Calculated properties

compound & space group & case & theory & remark & b(⁹¹Zr) (axial hf coupling, A∥ = a + 2b) [MHz] \\
\hline
monoclinic ZrO2 & - & hydrogen–hydrogen complex (H_i–H_i), charge +1, spin 1/2, about C1 symmetry, nucleus: Zr with 7 O at 2.04 to 2.32 Å, 4.0 Å from the atom with the most spin & DD-PBE0 on HSE06 geometries & hardly checked against measurements for such a metal; this charge is never the stable one; the orbital term is left out, and may be large; the isotropic part lacks core polarization & 0.85 \\
HfZrO4 & Pc & vacancy–vacancy complex (v_Hf–v_O), polar orthorhombic phase, Hf and Zr in alternate (001) planes, charge -1, spin 1/2, on the O site with 2 Hf and 1 Zr at a mean 2.11 Å, about C1 symmetry, nucleus: Zr with 7 O at 2.04 to 2.29 Å, 2.1 Å from the atom with the most spin & DD-PBE0 on HSE06 geometries & this charge is never the stable one; the isotropic part lacks core polarization & -0.40 \\
ZrSiO4 & I41/amd & vacancy of Zr, charge -3, spin 1/2, about Cs symmetry, nucleus: Zr with 8 O at 2.10 to 2.31 Å, 4.22 Å from the atom with the most spin & HSE06 & this charge is never the stable one; the state is in doubt; the isotropic part lacks core polarization & -0.14 \\